Formula; System; Method; Remark; Result
As vacancy near the interface of pseudomorphic In0.5Ga0.5As on InP(001); 0.8 Å into the In0.5Ga0.5As from interface 1, at a site bonded to 1 Ga + 3 In; DFT-r2SCAN; "one site in one model; not converged with the cell's size; the same calculation in HSE06 missed its lab check"; "disproportionation energy U_eff for 2 D^q → D^(q+1) + D^(q−1), q = -1 0.50 eV; disproportionation energy U_eff for 2 D^q → D^(q+1) + D^(q−1), q = -2 0.12 eV"
near-interface Si vacancy at nitrided SiO2 on the polar faces of 4H-SiC; 0.6 Å into the 4H-SiC from interface 1, the Si face, (0001), of 4H-SiC against nitrided SiO2, at a site bonded to 3 C + 1 N; HISS; "one site in one model; a broken-symmetry spin state; the same calculation in HSE06 missed its lab check"; disproportionation energy U_eff for 2 D^q → D^(q+1) + D^(q−1), q = -2 0.81 eV
an O vacancy near the interface of Al2O3 on Ge(001); 0.4 Å into the amorphous Al2O3 from interface 1, the upper (001) face of Ge against Al2O3, at a site bonded to 1 Al + 2 Ge; HISS; "one site in one model; includes a wider rearrangement of the stack; the carrier is trapped on other atoms nearby; its rebonding leaves an atom further out short of a bond; not converged with the cell's size; the same calculation in HSE06 missed its lab check"; disproportionation energy U_eff for 2 D^q → D^(q+1) + D^(q−1), q = -1 -0.93 eV
(O2)_i in a-InGaO (In:Ga = 1:5); at a site beside a void where it rests at charge 0 as a triplet O2 molecule, with O bonded to no metal, and O bonded to no metal; HISS; "a learned potential made the glass; not checked against measurements, and a related check on crystals missed; one site in one model"; effective correlation energy U -0.27 eV
a Ga vacancy near the interface of HfO2 on GaN(0001); 0.9 Å into the GaN from interface 1, the Ga face, (0001), of GaN against HfO2, at a site bonded to 3 N + 1 O; DFT-r2SCAN; "one site in one model; the defect moves or rebonds away from this site; includes a wider rearrangement of the stack; not converged with the cell's size; the same calculation in HSE06 missed its lab check"; "disproportionation energy U_eff for 2 D^q → D^(q+1) + D^(q−1), q = +3 1.13 eV; disproportionation energy U_eff for 2 D^q → D^(q+1) + D^(q−1), q = +2 0.01 eV; disproportionation energy U_eff for 2 D^q → D^(q+1) + D^(q−1), q = +1 0.60 eV; disproportionation energy U_eff for 2 D^q → D^(q+1) + D^(q−1), q = 0 -1.39 eV"
O_i near the SiO2/Si0.5Ge0.5(001) interface, Si0.5Ge0.5 strained to Si; 3.7 Å into the amorphous SiO2 from interface 2, bonded to 1 O + 1 Si at charge 0, bonded to 2 Si at charge -2; TASK; "one site in one model; not converged with the cell's size; its depth differs with its charge; the same calculation in HSE06 missed its lab check"; disproportionation energy U_eff for 2 D^q → D^(q+1) + D^(q−1), q = -1 0.34 eV
single O2 molecule in an interstitial position in low-density (4.75 g/cm³) amorphous InGaZnO4; at a site beside a void where it rests at charge 0 as a triplet O2 molecule, with O bonded to Zn at 2.42 Å, and O bonded to no metal; DD-PBE0; "a learned potential made the glass; not checked against measurements, and a related check on crystals missed; one site in one model"; effective correlation energy U 0.24 eV
self-trapped holes (a peroxide at charge +2) in amorphous In-Ga-Zn oxide (In:Ga:Zn = 5:1:3); on atoms within a few Å of an O site at the top of the valence band, originally bonded to Zn at 1.89 Å, In at 2.07 Å, In at 2.24 Å, In at 2.24 Å; DFT-r2SCAN; "a learned potential made the glass; not checked against measurements, and a related check on crystals missed; a single hole may be bound too weakly; one site in one model; the holes would rather be in the valence band"; effective correlation energy U 0.33 eV
O interstitial near the amorphous Al2O3/monolayer MoS2 interface; 0.2 Å into the monolayer MoS2 from interface 1, bonded to 1 S at charge 0, bonded to 1 Al + 1 S at charge -2; r2SCAN+rVV10; "one site in one model; includes a wider rearrangement of the stack; the defect moves or rebonds away from this site; not converged with the cell's size; the same calculation in HSE06 missed its lab check"; disproportionation energy U_eff for 2 D^q → D^(q+1) + D^(q−1), q = -1 -0.08 eV
Ga_Si near the Si3N4/Al0.25Ga0.75N polar-face interfaces; 1.9 Å into the amorphous Si3N4 from interface 1, the metal face, (0001), of Al0.25Ga0.75N against Si3N4, at a site bonded to 4 N; TASK; "one site in one model; includes a wider rearrangement of the stack; involves a charge at which the stack's own anions bond to each other; the defect moves or rebonds away from this site; the same calculation in HSE06 missed its lab check"; disproportionation energy U_eff for 2 D^q → D^(q+1) + D^(q−1), q = 0 -0.45 eV
oxygen vacancy near the interface of (0001)-oriented Al0.25Ga0.75N with Al2O3; 3.1 Å into the amorphous Al2O3 from interface 1, the Ga face, (0001), of Al0.25Ga0.75N against Al2O3, at a site bonded to 3 Al; HISS; "one site in one model; not converged with the cell's size; a lower structure may be missing; the same calculation in HSE06 missed its lab check"; disproportionation energy U_eff for 2 D^q → D^(q+1) + D^(q−1), q = +1 -0.60 eV
N_O near the SiO2/GaN polar-face interfaces; 5.8 Å into the amorphous SiO2 from interface 1, the Ga face, (0001), of GaN against SiO2, at a site bonded to 2 Si; TASK; "one site in one model; the same calculation in HSE06 missed its lab check"; disproportionation energy U_eff for 2 D^q → D^(q+1) + D^(q−1), q = 0 2.07 eV